* Sc2ZrGe3 (space group Pnma, No. 62): r2SCAN meta-GGA magnetization M 0.0 μB per atom
* TaMoB2 (space group Amm2, No. 38), (013) surface plane: r2SCAN meta-GGA surface formation energy 3.1 J/m2
* Y2S3 (space group Pnma): r2SCAN meta-GGA magnetization M 0.0 μB per atom
* CaAl2As2 (space group P63/mmc, No. 194): r²SCAN+rVV10 ρ 3.52 g/cm^3, signed distance to the hull of all other phases (positive above) 32 meV atom⁻¹, atomization energy per atom 3.99 eV/atom
* HgCd35Te28Se8 (space group P-4m2): HSE06 hybrid DFT theoretical band gap 1.0 eV
* alpha-lithium gallate: r2SCAN meta-GGA hole self-trapping energy 0.65 eV, hole polaron level above the VBM 1.92 eV
* FrRu2P2 (space group P4/nmm): r2SCAN meta-GGA volume 24 Å³ per atom
* LiSiB (space group P63mc), (10-10) surface: r2SCAN meta-GGA surface formation energy 1.3 J/m2
* ScZr2N (space group P-3m1, No. 164): r2SCAN meta-GGA magnetization M 0.0 μB per atom
* SrCa2SnTe4 (space group Fmm2, No. 42): r2SCAN meta-GGA magnetization M 0.0 μB per atom
* Ga2GeTe2 (space group P3m1, No. 156): r²SCAN+rVV10 magnetization M 0.0 μB per atom
* Ge3Te2Se (space group P-3m1): r²SCAN+rVV10 B_0 59 GPa
* Sm4Ru7Ge6 (space group Im-3m): r2SCAN meta-GGA B_0 146 GPa
* ZnAl4As2Se4 (space group C222, No. 21): HSE06 hybrid DFT theoretical E_g^dir 2.62 eV
* LiZnBeAlSe4 (space group Pc), (110) surface: r²SCAN+rVV10 surface formation energy 0.5 J/m2
* L10 MnGa: r2SCAN meta-GGA formation enthalpy -0.2 eV/atom
* TaW2Co2NiB3 (space group P21/c, No. 14), (012) surface plane, no spin: r2SCAN meta-GGA surface formation energy 3.5 J/m2
* SiTe2 (space group I41/acd), no spin: r²SCAN+rVV10 formation enthalpy -0.1 eV/atom
* K11Zr24N36 (space group P-31m, No. 162), (11-20) surface plane: r2SCAN meta-GGA surface formation energy 1.7 J/m2
* rhombohedral neodymium aluminate: r2SCAN meta-GGA r2SCAN electronic dielectric constant 4.24
* dhcp aluminum: r2SCAN meta-GGA B_0 92 GPa [experimental value: Al (Fm-3m): bulk modulus = 70 GPa (approximate)]
* potassium bismuthate (space group P6322, No. 182): HSE06 hybrid DFT theoretical E_g^dir 2.77 eV, theoretical band gap with SOC 2.75 eV [experimental value: KBiO3 (phase not stated): band gap = 2.04 eV]
* Ag2CdSnSe3S (space group Cm, No. 8), Pd_Ag: the study of a defect (r²SCAN+rVV10, along one configuration coordinate) total Huang-Rhys (HR) factor of the defect centre 9.2, RT width of the acceptor PL band 0.23 eV
* L12 Ni3Cu: r2SCAN meta-GGA magnetization M 0.4 μB per atom